Calculated properties

At the HSE06 level, a neutral N vacancy (V_N) (next to 2 Mo and 4 Zr) in Zr3MoC2N2 (P1, triclinic) (32-atom cell, from the pure elements) (remark: doubtful: it includes the strain energy of another functional's geometry) shows a formation energy of 1.63 eV.
At the PBEsol level, a neutral Rb vacancy (V_Rb) in Rb2TcF6 (P-3m1, trigonal) (27-atom cell, from the pure elements) shows a formation energy of 3.23 eV.
According to PBEsol, a neutral Cu vacancy (V_Cu) in Y2AuCuSi2 (P-6m2, hexagonal) (24-atom cell, from the pure elements) has a formation energy of 1.34 eV.
At the SCAN level, a neutral Ta vacancy (V_Ta) in MgTaIr2 (P4/mmm, tetragonal) (32-atom cell, from the pure elements) (remark: doubtful: it includes the strain energy of another functional's geometry) shows a formation energy of 2.70 eV.
At the PBEsol level, a neutral O vacancy (V_O) (next to 3 Al and 1 Ti) in Al4TiGeO10 (Amm2, orthorhombic) (48-atom cell, from the pure elements) shows a formation energy of 6.42 eV.
At the SevenNet-0+D3(BJ) (machine-learned potential) level, a neutral La vacancy (V_La) in LaCuO3 (P2_1/c, monoclinic) (40-atom cell, from the pure elements) shows a formation energy of 11.12 eV.
According to PBEsol, a neutral O vacancy (V_O) (next to 1 Li and 2 Ti) in LiScTi2O6 (Pmc2_1, orthorhombic) (40-atom cell, from the pure elements) has a formation energy of 5.77 eV.
According to PBEsol+D3(BJ), a neutral O vacancy (next to 4 Zn) in MgZn5O6 (P2) (24-atom cell, from the pure elements) (remark: doubtful: it includes the strain energy of another functional's geometry) has a formation energy of 4.33 eV.
According to SevenNet-l3i5 (machine-learned potential), neutral Se on the Zr site (Se_Zr) (next to 1 S, 4 Se and 1 Te) in a sheet of Zr3S2Se3Te (27-atom cell, from the pure elements) has a formation energy of 4.57 eV.
At the LDA level, neutral Sr on the Pt site (Sr_Pt) in BaSrPtZn (R3m, rhombohedral) (28-atom cell, from the pure elements) (remark: doubtful: it includes the strain energy of another functional's geometry) shows a formation energy of 3.61 eV.
According to HSE06, a neutral Ti vacancy in Ti2NbGe2 (P4/mbm) (40-atom cell, from the pure elements) (remark: doubtful: it includes the strain energy of another functional's geometry) has a formation energy of 3.45 eV.
According to HSE06, a neutral Sn vacancy (V_Sn) in Zr2InSn (P4/mmm, tetragonal) (32-atom cell, from the pure elements) (remark: doubtful: it includes the strain energy of another functional's geometry) has a formation energy of 2.64 eV.
According to r2SCAN, a neutral Pd vacancy (V_Pd) (site 2 of 2) in Sc5RuPd4 (P4/mmm, tetragonal) (40-atom cell, from the pure elements) has a formation energy of 2.37 eV.
At the r2SCAN level, neutral Se on the Zn site (Se_Zn) (site 1 of 5) in Cd2Zn5S6Se (R3m, rhombohedral) (42-atom cell, from the pure elements) shows a formation energy of 3.82 eV.
At the LDA level, neutral Se on the W site (Se_W) in TaWSe4 (P-6m2, hexagonal) (24-atom cell, from the pure elements) (remark: doubtful: it includes the strain energy of another functional's geometry) shows a formation energy of 3.90 eV.
At the r2SCAN level, a neutral Ne interstitial in BaAu6Si8 (R-3) (30-atom cell, from the pure elements) shows a formation energy of 2.86 eV.